First-principles data

F₆Li₂Tc [P3̄m1] by r2SCAN -> ρ 2.693 g cm⁻³, mean distance to the closest neighbouring atom 1.799 Å, length of lattice vector a 5.790 Å, length of lattice vector c 4.795 Å, avg. NN distance at the Li site (3 neighbors) 1.782 Å